Computed values

Within r2SCAN, O5 Rb2 Si1 Ti1 (C2/m) is found to have a cell volume per atom of 19 Å3/atom.